Computed values

NiPtO4 in P-3m1, trigonal, uniaxial [0001] strain of -2% by r2SCAN+SOC => directionally averaged hole effective mass (harmonic mean) 2.574 mₑ
Sc2In2P3F3 in C2, -1.5% uniaxial strain along [010] by PBEsol => directionally averaged hole effective mass (harmonic mean) 1.330 mₑ, energy relative to the unstrained structure 0.510 meV atom⁻¹, uniaxial stress (tension positive) -0.478 GPa
C12H12N2Te2 in P-1 by HSE06+D3(BJ) (remark: doubtful) => directionally averaged hole effective mass (harmonic mean) 1.277 mₑ
Ca2SnTe3 in P-3m1 by SCAN => directionally averaged hole effective mass (harmonic mean) 0.331 mₑ
HfSn2S4Se2 in Cm by MGGAC => directionally averaged hole effective mass (harmonic mean) 0.504 mₑ
ordered Hg0.25Cd0.75S in R3m, rhombohedral by PBEsol => directionally averaged hole effective mass (harmonic mean) 0.173 mₑ
ordered Cs1.5Na0.5S in P-4m2, tetragonal by PBEsol => directionally averaged hole effective mass (harmonic mean) 1.958 mₑ
HgAl4Sb4Te in R3m by PBEsol => directionally averaged hole effective mass (harmonic mean) 0.158 mₑ
MgGeAl2In2O8 in Cm, monoclinic by r2SCAN => directionally averaged hole effective mass (harmonic mean) 1.688 mₑ
CI2Se4 in Pna21, orthorhombic by LDA => directionally averaged hole effective mass (harmonic mean) 2.003 mₑ
La2WO6 in Pmn21, -2.25% biaxial strain in the (001) plane by r2SCAN (remark: doubtful) => directionally averaged hole effective mass (harmonic mean) 2.387 mₑ
CsK3S2 in I-42d by PBEsol => directionally averaged hole effective mass (harmonic mean) 2.658 mₑ, energy per atom referenced to the P-4m2 atomic arrangement -3.750 meV atom⁻¹
CsBrF2 in R-3m by vdW-DF-cx (remark: doubtful) => directionally averaged hole effective mass (harmonic mean) 3.550 mₑ
ordered SrCaMg0.5Cd0.5P2 in Cm, monoclinic, uniaxial [100] strain of -1% by PBEsol => directionally averaged hole effective mass (harmonic mean) 0.395 mₑ, energy relative to the unstrained structure 0.543 meV atom⁻¹, uniaxial stress (tension positive) -0.684 GPa
Ho2CN2O2 in P-3m1, trigonal, at p = 10 GPa by PBEsol (remark: doubtful) => directionally averaged hole effective mass (harmonic mean) 8.168 mₑ
Se in C2/c, monoclinic, (001) plane strained biaxially by +1% by r2SCAN+D3(BJ) => directionally averaged hole effective mass (harmonic mean) 1.652 mₑ, energy relative to the unstrained structure 0.432 meV atom⁻¹, avg. in-plane stress (+ = tension) 0.271 GPa; vs experimental value: unstrained Se (trigonal, P3121): hole mass = 1.4 m_e (density-of-states)